cubic cadmium selenide (F-43m, No. 216) | M06-SX | calculated band-gap energy 1.54 eV; vs experimental value: band gap 1.7 eV (zincblende, 300 K)
WTiS2Se2 (R3m) | PBEsol+DMFT | calculated band-gap energy 0.00 eV
Na2AgBr3 (Immm, No. 71), on the lattice of Na2AgCl3 | HISS+SOC | calculated band-gap energy 4.29 eV
Sn2Pb2S2TeSe (Pm, No. 6), +2.4% uniaxial strain along [100], other dimensions held | evGW0@r2SCAN | calculated band-gap energy 1.14 eV
BaSrCdCl6 (Imm2, No. 44) | RS-DDH+SOC | calculated band-gap energy 5.48 eV
WPdPt (Cmcm), +3.6% biaxial strain in the (100) plane | DFT-PBEsol | calculated band-gap energy 0.00 eV
BaSrZr2O6 (I-42m) | GW (G0W0 from r2SCAN) | calculated band-gap energy 5.23 eV
cesium hafnium bromide (Cs2HfBr6) (Fm-3m, No. 225), on the lattice of Cs2HfI6 | TASK | calculated band-gap energy 4.66 eV
BaScMg (Imma, No. 74) | vdW-DF2 | calculated band-gap energy 0.00 eV
ZrNi3B (Pm-3m) | DFT-HSE06 | calculated band-gap energy 0.00 eV
FeCo3Pt2 (P2/m) | TASK | calculated band-gap energy 0.00 eV
Ca2Rh3 (Immm) | optB88-vdW | calculated band-gap energy 0.00 eV